{"formula": "amorphous In-Ga mixed oxide with a molar In-to-Ga ratio of 1:1", "case": "O atom (bonded to 2 In and 1 Ga at 1.86 to 2.18 Å), pristine, quenched model 5", "xc": "LAK on r2SCAN geometries", "remark": "such values missed their lab check; a learned potential made the glass", "nuclear quadrupole coupling constant C_Q of ¹⁷O [MHz]": 5.00}
{"formula": "hydroxylated monoclinic HfO2(-111) with terminal and bridging OH densities of 2.3 and 2.3 nm⁻² respectively", "case": "band of the bend of OH bonded to two Hf (the 4th highest in wavenumber of 5 such; one mode per cell) at the reacting site before the step O-H* + RuCp2 → O-Ru(C5H5)* + CpH, 1.3 nm² supercell", "xc": "rev-vdW-DF2", "remark": "not checked against measurements", "IIR per cell (E ⊥ surface) [km/mol]": 61}
{"formula": "clean Ta(110) surface", "case": "N atom (in H3NSi3; bonded to 3 Si, and to 2 Ta of the surface) of reacted trisilylamine (split into H3NSi3 (on Ta) and 6 × H (on Ta)), areal coverage of 0.81 per square nanometer", "xc": "PBEsol ΔSCF on r2SCAN+rVV10 geometries", "remark": "its lab check passed, but had no case like this; other products may be lower", "N 1s binding energy (referenced to the Fermi level, calibrated to one measured line) [eV]": 398.06}
{"formula": "GaN", "sg": "P6_3mc, No. 186", "case": "Na_Ga at an a-type edge threading dislocation, Burgers vector 1/3⟨11-20⟩, line along [0001], glide plane (1-100), core structure: 8 ring, one defect per 10.4 Å of line", "xc": "r²SCAN", "dNN(Na), bulk, q = -2 [Å]": 2.20, "Lowdin charge of Na, bulk defect in charge state -2 [e]": 0.80}
{"formula": "single B atom adsorbed on W(110)", "xc": "transition-state theory on RPBE with r2SCAN+rVV10's prefactor", "remark": "the same calculation in r2SCAN+rVV10 missed its lab check on barriers", "Γ_hop per path in the easiest direction at 25 °C [s⁻¹]": 9.6e-07, "Γ_hop per path in the easiest direction at 100 °C [s⁻¹]": 0.0061, "Γ_hop per path in the easiest direction at 250 °C [s⁻¹]": 130, "Γ_hop per path in the easiest direction at 400 °C [s⁻¹]": 33000}
{"formula": "ZnO", "case": "molybdenum-for-zinc substitution (Mo_Zn), overall spin moment 1 μB when the defect charge is +3, 2 μB when it is +2", "xc": "DD-r2SCAN", "remark": "such barriers missed their lab check, and real ones can be far lower", "Marcus activation energy for electron capture by the defect in charge state +3 [eV]": 0.20, "classical barrier for hole capture at charge state +2 (configuration-coordinate diagram) [eV]": 0.03, "Marcus barrier for valence-band hole capture by the +2 charge state [eV]": 0.02}
{"formula": "Ru diffusion along the coincidence interface of Cu(111) with β-Si3N4(0001)", "case": "matched at 9:1 surface cells, rotated by 0°, Si3N4 strained by -0.3% and -0.3%", "xc": "r²SCAN", "remark": "this method missed its lab check; an idealized interface; may depend on the cell's width", "activation energy in the easiest direction minus the bulk value [eV]": -0.02, "difference between grain-boundary and bulk activation energies plus segregation energy (lowest-barrier direction) [eV]": -0.45}
{"formula": "AlH2(iPr-amd) adsorbed on Al/Cu-terminated θ-CuAl2(101)", "case": "iPr-amd: N,N'-diisopropylacetamidinate", "xc": "detailed balance with unit sticking on optB88-vdW//rev-vdW-DF2", "remark": "the same calculation in rev-vdW-DF2 missed its lab check on binding energies", "log10 k_des (s⁻¹) at 200 °C": 4.8, "log10 k_des (s⁻¹) at 300 °C": 7.2, "log10 k_des (s⁻¹) at 400 °C": 9.0}
{"formula": "reactant complex of the gas-phase oxidative addition Rh(EtCp)(CO) + SiH2Cl2 → Rh(SiH2Cl)(EtCp)Cl(CO)", "case": "S = 0", "xc": "r2SCAN-D4//ωB97X-D3(BJ)", "remark": "not checked against measurements", "ΔH(298 K) relative to separated reactants [kJ/mol]": -75.9}
{"formula": "In-Ga-Zn oxide (amorphous, 10:1:1 metal atomic ratio)", "case": "Zn atom (bonded to 5 O; 3.07 Å from the defect) at interstitial H (charge +1; as a hydroxyl; nearest metals In at 2.7 Å, In at 2.7 Å, In at 2.9 Å, Zn at 3.1 Å and In at 3.1 Å)", "xc": "LAK on r2SCAN geometries", "remark": "such values missed their lab check; a learned potential made the glass", "⁶⁷Zn quadrupolar coupling constant C_Q [MHz]": -29.3}
{"formula": "m-ZrO2", "case": "nitrogen-for-oxygen substitution adjacent to a carbon-for-oxygen substitution (N_O–C_O), charge 0, spin 1/2, on the O site with 4 Zr at a mean 2.21 Å and the O site with 3 Zr at a mean 2.09 Å, about C1 symmetry, nucleus: Zr with 5 O at 2.05 to 2.20 Å, 1 N at 2.11 Å and 1 C at 2.17 Å, 2.11 Å from the atom with the most spin", "xc": "PBEsol on HSE06 geometries", "remark": "this charge is never the stable one; the isotropic part lacks core polarization", "Zr-91 spin-dipolar hyperfine constant A_dip (A∥ = A_iso + 2A_dip) [MHz]": 0.69}
{"formula": "RuO2/o-Hf0.5Zr0.5O2/RuO2 stack in short circuit ((001)-oriented Pca2_1 film, O-terminated (100) electrodes)", "case": "8 cation planes thick, ordered alloy, rutile RuO2 strained to fit the film, abrupt single-domain model, polarization counted from cubic fluorite, with 1/2 O removed and 1/2 N added for each outermost cation at its top interface, polarized toward the top interface", "xc": "r2SCAN+rVV10", "remark": "not checked against measurements; an electrode reconstructed; the film became distorted at an interface", "out-of-plane polarization at the film center normalized to the bulk value [%]": 56}
{"formula": "second intermediate in the aqueous cleavage of the Si-N bond of SiH(OH)2-NHSiH3 (a cluster model of silicon nitride) by HF2⁻ with NH4⁺", "case": "3 further explicit waters, etchant at 1 mol/L, its parts already together, associative path; at this point: adduct", "xc": "B3LYP-D4/C-PCM", "Si(central)–N(leaving) bond length [Å]": 2.031, "new-bond length d(Si–F) [Å]": 1.710, "∠(new ligand–central atom–leaving group) [deg]": 178}
{"formula": "nitrogen substituting for oxygen together with added fluorine near the amorphous SiO2/amorphous InGaZnO4 interface", "case": "at a depth of 6.5 Å in amorphous InGaZnO4 from interface 1", "xc": "TASK", "remark": "one site in one model; a metastable level in HSE06; includes a wider rearrangement of the stack; an unsure charge correction; the same calculation in HSE06 missed its lab check", "(+6/+5) charge transition level above the VBM of amorphous InGaZnO4 [eV]": 1.02}
{"formula": "In-Ga-Zn oxide (amorphous, 3:1:1 metal atomic ratio)", "case": "In atom (neighbours O at 2.11, 2.12, 2.18, 2.19 and 2.45 Å; H at 1.85 Å; nearest metal Zn at 3.18 Å; 1.85 Å from the defect) at an O vacancy holding one H (charge -1; as H on metal; the missing O was bonded to 3 In and 1 Zn; nearest metals In at 2.0 Å, Zn at 2.2 Å, In at 2.3 Å, In at 2.3 Å and Ga at 3.0 Å)", "xc": "r2SCAN ΔSCF", "remark": "not checked against measurements; a learned potential made the glass; it may ionize in a larger cell; metals trap two of the electrons, and in HSE06 such forms are almost never as stable as charge +1; includes a lasting rearrangement of the glass; without the cell's charged background, about 0.2 eV higher per unit of positive charge", "In 3d BE shift vs. mean In BE of the defect-free film [eV]": -0.23}
{"formula": "Ga3AlP4", "sg": "P-43m, No. 215", "case": "scandium-for-gallium substitution (Sc_Ga), ordered alloy", "xc": "r²SCAN", "Sc–P nearest-neighbour bond length for charge 0 [Å]": 2.53, "distance of the Sc atom from the lattice site, charge 0 [Å]": 0.02}
{"formula": "glassy Ta3N5", "case": "one He atom", "xc": "transition-state theory on rev-vdW-DF2 on r2SCAN+rVV10 geometries", "remark": "not checked against measurements; a learned potential made the glass; uncertain by an order of magnitude or more; a real film may be far more permeable", "log10 permeability in mol/(m s Pa) at 25 °C (dilute-gas limit, median of 5 cells)": -46.1, "log10 permeability in mol/(m s Pa) at 200 °C (dilute-gas limit, median of 5 cells)": -34.1, "log10 permeability in mol/(m s Pa) at 400 °C (dilute-gas limit, median of 5 cells)": -28.1}
{"formula": "Ge(110):H (1 H per top Ge)", "case": "etch step (*Ge)(*GeH)2GeCl + Cl2(g) → (*Ge)(*GeH)GeCl2 + *GeHCl (Cl2 breaking the Ge-Ge chain bond), 1.36 nm² supercell", "xc": "HSE06-D3(BJ)//r2SCAN+rVV10", "remark": "not checked against measurements", "reaction energy at the most favourable site found (product relative to separated reactants) [eV]": -1.21}
{"formula": "AlN(10-10), with one F on each top Al and one H on each top N", "case": "N atom (bonded to 2 C and Hf, and to Al of the surface) of intact adsorbed Hf(NMe2)4, coverage 1.08 per nm²", "xc": "r2SCAN ΔSCF on r2SCAN+rVV10 geometries", "remark": "its lab check passed, but had no case like this", "N 1s BE (vs. E_vac of the adsorbate-free surface, one-point calibration to experiment) [eV]": 404.05, "ΔEB(N 1s) relative to the substrate line [eV]": 0.61, "initial-state contribution to the N 1s core-level shift relative to the substrate peak [eV]": 0.17, "final-state contribution to the N 1s core-level shift relative to the substrate peak [eV]": 0.44}
{"formula": "bare Al(111)", "case": "C atom (bonded to 3 H and C; one of 4 alike) of intact adsorbed Si(OEt)4, coverage 0.91 per nm²", "xc": "PBEsol ΔSCF on r2SCAN+rVV10 geometries", "remark": "not checked against measurements; the hole is probably overscreened in this small cell; a charge-transfer final state, so the main line may lie higher", "core-level C 1s binding-energy shift (relative to C bonded to 3 H and C in gaseous Si(OEt)4, after adding the adsorbate-free surface's work function) [eV]": -0.02}
{"formula": "H-passivated Si0.5Ge0.5(100)-2×1 surface with one H atom per dimer atom", "case": "gain peak (mostly the symmetric C-H stretch of CH3 bonded to C) in the infrared difference spectrum (after less before, reacting groups only, field normal to the surface, 20 cm-1 line width) of the step Si-H* + Hf(NEtMe)4 → Si-Hf(NEtMe)3* + HNEtMe, 1.2 nm² supercell", "xc": "r2SCAN+rVV10", "remark": "not checked against measurements; one random arrangement of the alloy; the product may have lower forms", "IR intensity gained per cell (single-line equivalent at equal height) [km/mol]": 25}
{"formula": "2H-WSe2", "case": "interstitial hydrogen adjacent to a rhenium-for-tungsten substitution (H_i–Re_W), 2H, lattice fixed at experiment, q = +1, C2v", "xc": "RPBE", "average distance between the defect H and its 2 neighbouring W atoms in a supercell of 72 lattice sites sampled at a single k-point [Å]": 1.864}
{"formula": "reaction cyclo[C(CCH2)CCHCHCH]* → cyclo[CCCHCHCH]* + CH2C* on Co/Si-terminated CoSi2(110)", "xc": "optB88-vdW//rev-vdW-DF2", "remark": "not checked against measurements; the surface itself rearranges", "reaction energy at infinite separation of the adsorbed species [eV]": 0.24}
{"formula": "bixbyite In2O3", "sg": "Ia-3", "case": "Tc on In's site, charge +2, spin 1, on the In site with 6 O at a mean 2.19 Å, about C2 symmetry, nucleus: In with 6 O at 2.15 to 2.34 Å, 3.4 Å from the atom with the most spin, mean of 2 alike", "xc": "r2SCAN on HSE06 geometries", "¹¹⁵In nuclear quadrupole coupling constant [MHz]": 187, "site spin magnetisation (Voronoi-cell integration) [electrons]": 0.008}
{"formula": "CH3CHNCH3/NiAl(100) (Al-terminated)", "xc": "r2SCAN+rVV10//rev-vdW-DF2", "remark": "the same calculation in rev-vdW-DF2 missed its lab check on binding energies", "ΔG of adsorption at 200 °C and a pressure of 10 Pa, harmonic adsorbate model [eV]": -1.26, "ΔG of adsorption at 300 °C and a pressure of 10 Pa, harmonic adsorbate model [eV]": -0.98, "ΔG of adsorption at 400 °C and a pressure of 10 Pa, harmonic adsorbate model [eV]": -0.70}
{"formula": "Si2H6(ads) → 2 SiH3(ads) on NbSi2(10-12) (Si-terminated) with a preadsorbed Br coverage of 6.5 nm⁻²", "case": "1.53 nm² surface supercell", "xc": "rev-vdW-DF2", "remark": "this method missed its lab check on clean surfaces' barriers; the surface itself rearranges; an adsorbed state may be short-lived; the layer rearranges into a higher form than its reference, and a lower one may exist; only an estimate, as no saddle converged", "activation barrier relative to the adsorbed reactant [eV]": 1.60}
{"formula": "zinc-blende GaP", "sg": "F-43m", "case": "O on P's site next to Si on Ga's site, charge 0, atom: Ga with 1 O at 1.97 Å and 3 P at 2.33 to 2.45 Å, 2.0 Å from the defect", "xc": "r²SCAN", "QTAIM atomic charge of Ga in the ground state [e]": 1.03, "Δq_Bader(Ga) relative to the pristine bulk [e]": 0.23}
{"formula": "amorphous In-Ga mixed oxide with a molar In-to-Ga ratio of 1:2", "case": "O atom (bonded to 1 In and 2 Ga; 3.06 Å from the defect) at interstitial H (charge +1; as a hydroxyl; nearest metals Ga at 2.2 Å, Ga at 2.4 Å, Ga at 2.7 Å, Ga at 2.7 Å and Ga at 2.8 Å)", "xc": "r²SCAN", "remark": "such values missed their lab check; a learned potential made the glass; includes a lasting rearrangement of the glass", "nuclear quadrupole coupling constant C_Q of ¹⁷O [MHz]": 5.16, "EFG tensor asymmetry": 0.48}
{"formula": "a free-standing (001) film of 6 cation layers cut from tetragonal (P42/nmc) Hf0.5Zr0.5O2", "case": "indexed on a 3.6 × 3.6 × 5.2 Å cell, Hf and Zr in alternate planes, in-plane lattice relaxed, with areas as cut, bare", "xc": "HSE06 on r2SCAN+rVV10 geometries", "remark": "not checked against measurements; the film left that phase as it relaxed, and what it became depends on the search", "surface excess energy per unit area relative to the parent crystal, averaged over both sides [J m⁻²]": 0.631, "E − E(bulk monoclinic P21/c) [meV per cation]": 292.7}
{"formula": "MgO", "sg": "Fm-3m", "case": "Na on Mg's site next to interstitial H, charge -1, spin 1/2, about C3v symmetry, nucleus: Mg with 6 O at 2.05 to 2.14 Å, 3.45 Å from the atom with the most spin, mean of 6 alike", "xc": "HSE06", "remark": "this charge is never the stable one; the isotropic part lacks core polarization", "²⁵Mg principal hyperfine coupling constant of smallest magnitude [MHz]": -0.14, "²⁵Mg A-tensor eigenvalue ranked second by absolute value [MHz]": -0.25, "largest-magnitude principal value of the ²⁵Mg hyperfine tensor [MHz]": -0.58}
{"formula": "Hf(NH)F3* → Hf(HF)NF2* on Hf/N-terminated HfN(100)", "xc": "RPBE//rev-vdW-DF2", "remark": "probably too high; no saddle, and the path may rise further; the top lies below the separated reactants or products", "maximum energy along the proposed reaction path, relative to the adsorbed reactant [eV]": 2.77}
{"formula": "amorphous In-Ga-Zn oxide (In:Ga:Zn = 1:1:4)", "case": "O atom (of those within 4 Å) whose 1s level changes most at an O vacancy (charge +2)", "xc": "LAK with a full core hole on r2SCAN geometries", "remark": "such values missed their lab check; a learned potential made the glass; some sites include a lasting rearrangement of the glass", "5-site mean of the normalised first moment M1/M0 of the O K-edge XAS for absorbers bonded to 1 In, 1 Ga and 1 Zn (528–548 eV integration window, 1 eV broadening, calibrated against the measured ZnO peak) [eV]": 538.41, "centre of gravity of the oxygen K-edge absorption spectrum over 528–548 eV, with 1 eV broadening and calibration to the measured peak of ZnO, averaged across the 4 sites with 4 Zn as bonded neighbours [eV]": 538.46, "E_onset(defect) − E_onset(defect-free) for the O K edge of the same atom, averaged over 24 sites [eV]": -0.16, "lowest value over 24 sites of the oxygen K-edge X-ray absorption onset shift, referenced to the same atom without the defect [eV]": -1.04, "O K-edge XANES onset shift vs. the same atom without the defect (max of 24 sites) [eV]": 0.59, "standard deviation (1σ) of the O K-edge absorption onset shift over 24 sites [eV]": 0.46}